First-principles data

Cu₃V₂Sb₄ in No. 194, -0.75% uniaxial strain along [1-100]
functional: SevenNet-0 (machine-learned potential)
strain energy: 0.308 meV per atom
σ_uniaxial (tensile > 0): -0.708 GPa

In3GaP4 in P-4m2, +1.6% biaxial strain in the (001) plane
functional: MACE-MPA-0+D3(BJ) (machine-learned potential)
strain energy: 3.332 meV per atom
mean in-plane stress (negative in compression): 1.320 GPa

ordered Cd₀.₅Zn₀.₅Te in No. 160, +1.12% shear strain between [1-100] and [11-20]
functional: SevenNet-l3i5 (machine-learned potential)
strain energy: 0.221 meV per atom
shear stress: 0.192 GPa

CsLaNF in R3m, -1.5% uniaxial strain along [11-20]
functional: CHGNet 0.3.0 (machine-learned potential)
strain energy: 0.798 meV per atom
σ_uniaxial (tensile > 0): -0.913 GPa